gas-phase dissociation ZrCl4(NHMe2)⁺ (in loosely held pieces) → ZrCl4⁺ + HNMe2; ωB97M-V//ωB97X-D3(BJ) (remark: not checked against measurements); dissociation energy (T = 0 K) 3.49 eV
complexation of aqueous WO$_{2}$(OH)$_{2}$(H$_{2}$O)$_{2}$ by C$_{2}$H$_{6}$O$_{2}$ to form WO$_{2}$(C$_{2}$H$_{5}$O$_{2}$)(OH)(H$_{2}$O) plus 2 H$_{2}$O, ligand, in any protonation state: ethylene glycol; r²SCAN-D4/SMD//B3LYP-D4 with 12 explicit outer waters (remark: not checked against measurements, and ωB97M-V/SMD's mean absolute error on binding constants is 1.8 log units); common logarithm of the reaction equilibrium constant at 25 °C 5.5
Rb5Cd2Tl11 (Amm2), r2SCAN structure, axes a < c < b; DFT (r2SCAN); Sharvin conductance per unit area through the (001) plane 0.0297 ×10¹⁵ S/m²; Sharvin conductance per unit area through the (100) plane 0.228 ×10¹⁵ S/m²; Sharvin conductance per unit area through the (010) plane 0.0414 ×10¹⁵ S/m²; Sharvin conductance per unit area through the (110) plane 0.218 ×10¹⁵ S/m²; Sharvin conductance per unit area through the (101) plane 0.209 ×10¹⁵ S/m²; Sharvin conductance per unit area through the (011) plane 0.0340 ×10¹⁵ S/m²
amorphous HfO2 with 6.7 OH per nm², inhibitor layer of acetic acid (bound by AcOH + OH* → C2H3O2* + H2O), 1.19 nm² cell, 0.8 molecules per nm²; r²SCAN+rVV10 (remark: one patch of a glass that a learned potential made); A$_{vdW}$/A$_{surface}$, with A$_{vdW}$ the area covered by the molecules' van der Waals spheres 0.14; diameter of the largest opening between the molecules 10.1 Å; average adsorbate height above the surface (to the top atom of each molecule) 2.2 Å
diamond cubic Si (Fd-3m), interstitial Au, net spin 1 μB at charge 0 and 0 μB at charge -1, in a metastable form at charge 0; DFT (r2SCAN) (remark: one charge is never the lowest (negative U); the carrier changes its orbital on the way; one vibration describes it poorly; from an extrapolated curve; such barriers missed their lab check, and real ones can be far lower); Marcus barrier height for electron trapping at the defect with charge 0 0.21 eV; nonradiative hole capture barrier in the Marcus approximation, charge state -1 before capture 0.01 eV
β-Si3N4(0001) with 6.0 NH2 and 6.0 NH per nm², etch step (*N)2(*NH)Si(NH2) + HF(g) → (*N)2(*NH)SiF + NH3(g) (HF replacing NH2, with a neighbouring group of the surface as the proton's relay), 1.50 nm² cell; r²SCAN+rVV10 (remark: this method missed its lab check on barriers; a higher saddle may lie on the way; the saddle covers only a later part of the step; the saddle covers only part of the step); reverse activation energy from the adsorbed products 2.19 eV
gas-phase fragmentation of the RhClBr⁻ anion to RhBr⁻ and atomic chlorine; ωB97M-V//ωB97X-D3(BJ) (remark: not checked against measurements); dissociation energy (T = 0 K) 4.86 eV
scission of surface-bound CH$_{3}$CH into surface-bound CH$_{3}$ and CH on Ir(211); harmonic transition-state theory on rev-vdW-DF2 (remark: this method missed its lab check on barriers); log₁₀ of the forward rate constant k$_{f}$ (s⁻¹) at 200 °C 2.9; log₁₀ of the forward rate constant k$_{f}$ (s⁻¹) at 300 °C 4.6; log₁₀ of the forward rate constant k$_{f}$ (s⁻¹) at 400 °C 5.9; log10 of the site-normalized backward rate constant in s⁻¹ at unit coverages, 300 °C 1.3
gas-phase ligand exchange Rh(C2H4)2Cp + AlCl3 → Rh(C2H4)2Cl + AlCpCl2; ωB97M-V//ωB97X-D3(BJ) (remark: not checked against measurements); ΔH of reaction at 298 K 142.1 kJ mol⁻¹; reaction Gibbs free energy (T = 100 °C, p = 1 bar) 133.2 kJ mol⁻¹; reaction Gibbs free energy (T = 200 °C, p = 1 bar) 130.9 kJ mol⁻¹; reaction Gibbs free energy (T = 300 °C, p = 1 bar) 128.6 kJ mol⁻¹; reaction Gibbs free energy (T = 400 °C, p = 1 bar) 126.3 kJ mol⁻¹
organosilicate glass (SiCOH) in porous form (methyl:Si = 2:3, cell formula Si$_{27}$C$_{18}$O$_{45}$H$_{54}$), one Cl2 molecule, at rest in the lowest-energy site of one cell, centered 3.2 Å from the nearest atom of the pristine glass, shortest contact Cl–H 2.79 Å; r²SCAN+rVV10 (remark: the glass is a bond-switching model; for the intact gas, which may also react with the glass); Bader charge q$_{mol}$ of the molecule -0.01 e; molecular bond length d 1.985 Å; maximum displacement magnitude among the glass matrix atoms 0.20 Å; energy cost of deforming the glass 0.01 eV
wolfram (W) (Im$\bar{3}$m), [1$\bar{1}$0] step on the (110) surface, obtained from the unreconstructed stepped (5 5 $\bar{2}$) surface with single-layer steps and 7.9 Å terraces; r²SCAN+rVV10 on rescaled PBEsol geometries (remark: this method missed its lab check); formation energy per step-edge period 1097 meV; formation energy per unit length of step edge 244.9 meV/Å
bare α-Al2O3(0001), ordered monolayer of the alcohol C4H10O (R-OH → RO* + H*, R = butyl, H* on a surface anion), 2.56 molecules per nm², 1 per cell; rev-vdW-DF2; tail gauche bond count 0 per cell; mean molecule–substrate bond count 1 per molecule; d(O_mol–Al_surf) 1.72 Å
Ru (0001), bare, reaction Ru(EtCp)2 → C14H17Ru* + H* (by C-H scission; Ru(EtCp)2 = bis(ethylcyclopentadienyl)ruthenium) at a full inhibitor layer of pivalic acid (bound by tBuCOOH → C5H9O2* + ½ H2; 3.8 per nm²), less one molecule per cell,, 1.57 nm² supercell, gas pressure 10 Pa; transition-state theory on optB88-vdW//r²SCAN+rVV10 (remark: not checked against measurements; a higher saddle may lie on the way; an unconfirmed saddle; the inhibitors move aside, over an unknown barrier; with estimated vibrations); Arrhenius activation energy at 250 °C, relative to the adsorbed state 0.80 eV; log10(k/s⁻¹) from the adsorbed state at 250 °C 5.1; log10(k_−1/s⁻¹) for the reverse step at 250 °C 7.3; lg of the reactive collision probability at the surface at 250 °C -6.4
methylated a-SiO$_{2}$ (SiOCH model) with 2.8 Si-CH$_{3}$ and 1.4 OH per nm², reaction O-H* + SiMe3(NHSiMe3) → O-SiMe3* + SiMe3(NH2) (SiMe3(NHSiMe3) = hexamethyldisilazane), 1.45 nm² supercell, gas pressure 10 Pa; transition-state theory on ωB97M-V//r²SCAN+rVV10 (remark: r2SCAN+rVV10 missed its lab check on sticking probabilities; one patch of a glass that a learned potential made; the slab may have a lower form); log10 of the site-normalised net rate (s⁻¹) at 150 °C, parallel reactions not considered -1.8; log10 of the site-normalised net rate (s⁻¹) at 250 °C, parallel reactions not considered -2.1; log10 of the site-normalised net rate (s⁻¹) at 350 °C, parallel reactions not considered -2.3; log10 of the site-normalised net rate (s⁻¹) at 450 °C, parallel reactions not considered -2.4
an extra Na atom in amorphous AlN, charge +1, Fermi level at mid-gap, mean over cells' lowest sites; HSE06 on r²SCAN geometries (remark: not checked against measurements; a learned potential made the glass; the glass settled further in some cells); insertion energy relative to an isolated Na atom -0.97 eV
am-InGaZnO$_{4}$, O atom (bonded to 2 In and 1 Ga; 3.76 Å from the defect) at an O vacancy (charge 0; the missing O was bonded to 2 In and 2 Zn; nearest metals In at 1.7 Å, Zn at 1.8 Å, In at 2.4 Å, Ga at 3.0 Å and Zn at 3.5 Å); DFT (r2SCAN) (remark: not checked against measurements; a learned potential made the glass; includes a lasting rearrangement of the glass; with the core hole its sign may differ); O 1s BE shift (initial state only) vs. mean O BE of the defect-free film -0.47 eV; initial-state oxygen 1s core-electron binding energy minus that of the same atom without the defect 0.08 eV